{"compound": "Ca6Ge2NS", "space_group": "P21/c", "method": "r2SCAN+rVV10", "nearest neighbours (Ca–N) [Å]": 2.40, "nearest neighbours (Ca–S) [Å]": 2.72, "nearest neighbours (Ca–Ge) [Å]": 3.03}
{"compound": "La8GeAs5", "space_group": "I-4", "method": "r2SCAN+rVV10", "nearest neighbours (La–As) [Å]": 3.02, "nearest neighbours (La–Ge) [Å]": 3.05}
{"compound": "Sc3CrPd12", "space_group": "P4/mmm", "method": "r²SCAN", "nearest neighbours (Cr–Pd) [Å]": 2.76, "nearest neighbours (Pd–Pd) [Å]": 2.76, "nearest neighbours (Sc–Pd) [Å]": 2.80}
{"compound": "SrPt4Bi12", "space_group": "Im-3", "method": "r2SCAN+rVV10", "nearest neighbours (Pt–Bi) [Å]": 2.78, "nearest neighbours (Sr–Bi) [Å]": 3.71}
{"compound": "Sc3CuN", "space_group": "Pm-3m", "method": "r²SCAN", "nearest neighbours (Sc–N) [Å]": 2.18, "nearest neighbours (Sc–Cu) [Å]": 3.09}
{"compound": "La2SnSe5", "space_group": "Pbam", "method": "r2SCAN+rVV10", "nearest neighbours (Sn–Se) [Å]": 2.70, "nearest neighbours (La–Se) [Å]": 2.97}
{"compound": "TlSrBr2Cl", "space_group": "Cmcm", "method": "r2SCAN+rVV10", "nearest neighbours (Sr–Cl) [Å]": 2.85, "nearest neighbours (Sr–Br) [Å]": 3.04, "nearest neighbours (Tl–Cl) [Å]": 3.16}
{"compound": "ordered Mg0.5Zn0.5Zr", "space_group": "Cm", "method": "r²SCAN", "nearest neighbours (Mg–Zn) [Å]": 2.70, "nearest neighbours (Zr–Zn) [Å]": 2.89}
{"compound": "zircon-type ErAsO4", "method": "r²SCAN", "nearest neighbours (As–O) [Å]": 1.69, "nearest neighbours (Er–O) [Å]": 2.27}
{"compound": "TlMnInI4", "space_group": "P21/m", "method": "r2SCAN+U+rVV10", "nearest neighbours (Mn–I) [Å]": 2.69, "nearest neighbours (Tl–I) [Å]": 3.45, "nearest neighbours (In–I) [Å]": 3.47}
{"compound": "Gd(TeO3)Br", "space_group": "Pnma", "method": "r²SCAN", "nearest neighbours (Te–O) [Å]": 1.85, "nearest neighbours (Gd–O) [Å]": 2.22, "nearest neighbours (Gd–Br) [Å]": 2.99}
{"compound": "NH4CsF2", "space_group": "Pnma", "method": "r²SCAN", "nearest neighbours (N–H) [Å]": 1.03, "nearest neighbours (H–F) [Å]": 1.57, "nearest neighbours (Cs–F) [Å]": 3.02}
{"compound": "YPdCu4", "space_group": "P-6m2", "method": "r²SCAN", "nearest neighbours (Cu–Cu) [Å]": 2.46, "nearest neighbours (Pd–Cu) [Å]": 2.56, "nearest neighbours (Y–Pd) [Å]": 2.90}
{"compound": "MgNi2In2", "space_group": "P21/m", "method": "r²SCAN", "nearest neighbours (Ni–In) [Å]": 2.51, "nearest neighbours (Mg–Ni) [Å]": 2.61}
{"compound": "K7BiO2", "space_group": "Cmmm", "method": "r2SCAN+rVV10", "nearest neighbours (K–O) [Å]": 2.63, "nearest neighbours (K–Bi) [Å]": 3.68}
{"compound": "KAgSeF6", "space_group": "P312", "method": "r²SCAN", "nearest neighbours (Se–F) [Å]": 1.95, "nearest neighbours (Ag–F) [Å]": 2.44, "nearest neighbours (K–F) [Å]": 2.68}